| Crystal | Case | Method | Remark | Result |
|---|---|---|---|---|
| the reaction CH4* → CH3* + H* on Ru(10-15) | - | optB88-vdW//rev-vdW-DF2 | not checked against measurements | reaction energy E_rxn, non-interacting separate adsorbates -0.44 eV |
| SiH3Cl(ads) → SiH3(ads) + Cl(ads) on Ni-terminated δ-Ni2Si(100) (axes b < a < c) | - | r²SCAN+rVV10//rev-vdW-DF2 | not checked against measurements | reaction energy E_rxn, non-interacting separate adsorbates -0.70 eV |
| H-terminated Si(001)-(2×1) with one subsurface Ge atom directly below the reaction site | reaction BH3(g) + H* → BH2* + H2(g) (exchange with a surface group; the two bonds swap partners) at a surface Si atom, 2.36 nm² supercell | rev-vdW-DF2//r²SCAN+rVV10 | not checked against measurements; other bonds change too | reaction energy with both reactants and products at infinite separation -0.25 eV |
| amorphous SiO2 with 4.1 OH per nm² | reaction O-H* + O-Co(C5H5)* → (O)2Co* + CpH (later ligand exchange; following O-H* + CoCp2 → O-Co(C5H5)* + CpH; the grafted Co is bonded to one O and one OH of the surface), 1.45 nm² cell | r²SCAN+rVV10 | not checked against measurements; one patch of a glass that a learned potential made | reaction energy to the separated products 1.83 eV; E_rxn, adsorbed final state, no desorption 0.50 eV; energy needed to release the adsorbed product into the gas phase 1.33 eV |
| the reaction AlH(CH3)2F* → AlH(CH3)2* + F* on Al-terminated Al3Ta(110) | - | rev-vdW-DF2 | this method puts whole depositions too far uphill | reaction energy E_rxn, non-interacting separate adsorbates 0.22 eV |
| Y2Si2O7 (amorphous) | reaction Y-O + HF → Y-F + H-O of one molecule with one Y-O bond, one typical site with d(Y–O) = 2.44 Å, CN(attacked Y) = 7 O, CN(leaving O) = 1 Si + 2 Y, angles at O = 102° and 136° to this bond | rev-vdW-DF2 on r²SCAN+rVV10 geometries | the same calculation in r2SCAN+rVV10 missed its lab check on reaction energies; a learned potential made the glass; other bonds change too; the search is unsure in glasses with a metal; the molecule falls apart with no barrier | energy of reaction from the separated gas molecule and glass, negative when energetically favored -0.39 eV |
| β2(2×4) GaAs (001) slab with an otherwise bare surface | reaction PH2* → PH* + H* (decomposition of an adsorbed fragment; the group's H moves to a surface As atom that is three or more bonds from its site, and its P atom bonds to a surface Ga atom that is two bonds from its site) at a threefold atom at the trench's edge and the dimer atom that it bears (Ga-PH2 and As-H), 2.55 nm² supercell | HSE06-D3(BJ)//r²SCAN+rVV10 | not checked against measurements | reaction energy 0.79 eV |
| I atom transfer from adsorbed SiBrI3 to the Si-terminated TaSi2(10-12) surface, leaving SiBrI2* | - | RPBE//rev-vdW-DF2 | not checked against measurements; the surface itself rearranges | reaction energy E_rxn, non-interacting separate adsorbates -1.21 eV |
| the reaction H2* → 2 H* on Mo(110) precovered with 1.1 C6H6 per nm² | 1.75 nm² cell | RPBE//rev-vdW-DF2 | not checked against measurements | reaction energy E_rxn, non-interacting separate adsorbates -0.99 eV |
| SiIN(C(CH3)(NCH3))(CH3)_ads → SiN(C(CH3)(NCH3))(CH3)_ads + I_ads on IrSi(011) (Si termination, b < a < c) | - | RPBE//rev-vdW-DF2 | not checked against measurements | reaction energy E_rxn, non-interacting separate adsorbates -0.42 eV |
| the reaction SiF3I* → SiF3* + I* on Co/Si-terminated CoSi(100) | - | r²SCAN+rVV10//rev-vdW-DF2 | not checked against measurements; the slab's lower magnetic state isn't used | reaction energy E_rxn, non-interacting separate adsorbates -1.36 eV |
| transfer of one chlorine atom from SiHCl3* to the surface, leaving SiHCl2*, on Ni/Si-terminated NiSi(111) with Si preadsorbed at an areal density of 2.6 nm⁻² | supercell area of 1.16 nm² | optB88-vdW//rev-vdW-DF2 | not checked against measurements | reaction energy E_rxn, non-interacting separate adsorbates -0.71 eV |
| the reaction CH3OH* → CH3* + OH* on Al/Co-terminated CoAl(110) | - | rev-vdW-DF2 | not checked against measurements | reaction energy E_rxn, non-interacting separate adsorbates -1.26 eV |
| elementary step SiClF3* → SiF3* + Cl* on the Si-terminated (011) surface of PtSi (axes b < a < c) | - | optB88-vdW//rev-vdW-DF2 | not checked against measurements | reaction energy E_rxn, non-interacting separate adsorbates -1.26 eV |
| the reaction NbCp2* + H* → Nb(Cp)* + CpH* on Si-terminated NbSi2(10-12) | - | optB88-vdW//rev-vdW-DF2 | this method puts whole depositions too far uphill | reaction energy E_rxn, non-interacting separate adsorbates -1.16 eV |
| 4H-SiC (11-20) surface with the remaining sites H-covered | reaction CH3* + H* → CH4(g) (recombinative desorption) at two bonded surface atoms (Si-CH3 and C-H), 1.07 nm² supercell | RPBE//r²SCAN+rVV10 | not checked against measurements | reaction energy to the separated products 1.99 eV; E_rxn, adsorbed final state, no desorption 2.12 eV; energy needed to release the adsorbed product into the gas phase -0.12 eV |
| surface dissociation step CH3C(CH3)O* + * → CH3C(CH2)O* + H* on N/Ti-terminated TiN(100) | - | r²SCAN+rVV10//rev-vdW-DF2 | not checked against measurements | reaction energy E_rxn, non-interacting separate adsorbates 0.00 eV |
| reaction WCl6* + SiCl3* → WCl5* + SiCl4* on the Si-terminated tetragonal WSi2(112) surface | - | rev-vdW-DF2 | this method puts whole depositions too far uphill | reaction energy E_rxn, non-interacting separate adsorbates -0.08 eV |
| the reaction Al(C2H5)I* → Al(C2H5)* + I* on Al-terminated Al3Ti(110) | - | r²SCAN+rVV10//rev-vdW-DF2 | this method puts whole depositions too far uphill | reaction energy E_rxn, non-interacting separate adsorbates 0.13 eV |
| the reaction CH3CC* → CH2CC* + H* on Al/Sc-terminated Al3Sc(111) | - | rev-vdW-DF2 | not checked against measurements | reaction energy E_rxn, non-interacting separate adsorbates 0.31 eV |
| B–N bond scission of BN* to B* + N* over the Si termination of NiSi2(111) | - | rev-vdW-DF2 | not checked against measurements | reaction energy E_rxn, non-interacting separate adsorbates 2.01 eV |
| reaction TiI4* + SiH3* → TiI3* + SiH3I* on Si/Ti-terminated C54-TiSi2(131) (axes a < b < c) | - | RPBE//rev-vdW-DF2 | this method puts whole depositions too far uphill | reaction energy E_rxn, non-interacting separate adsorbates 0.30 eV |
| reaction Cu(iPr-amd)* + O* → Cu(CH3CH(CH3)NC(CH3)NC(CH3)CH3)* + OH* on Cu(111) | iPr-amd: N,N'-diisopropylacetamidinate | RPBE//rev-vdW-DF2 | this method puts whole depositions too far uphill | reaction energy E_rxn, non-interacting separate adsorbates -1.11 eV |
| aminated m-HfO2(001) (3.8 bridging NH2/nm², 3.8 bridging OH/nm²) | etch step *Hf + *OH + HF(g) → *Hf-F + H2O(g) (HF turning OH into H2O), 1.06 nm² supercell | rev-vdW-DF2//r²SCAN+rVV10 | not checked against measurements; other bonds change too; the surface is metastable, as it has a lower form | energy of the separated products relative to the separated reactants -0.28 eV; ΔE_rxn (separated reactants → adsorbed products, before desorption) -0.56 eV; energy of the desorbed gaseous product relative to its adsorbed state 0.27 eV |